Computed values

ZrSiO4 (space group I41/amd), P on Si's site next to interstitial H, charge -1, spin 1/2, about C1 symmetry, nucleus: O with 1 Si at 1.61 Å and 2 Zr at 2.19 to 2.23 Å, 2.23 Å from the atom with the most spin | HSE06 (remark: this charge is never the stable one; the sign means little, as η is near 1) | quadrupole coupling eQVzz/h of ¹⁷O: -2.78 MHz | field-gradient asymmetry η: 0.91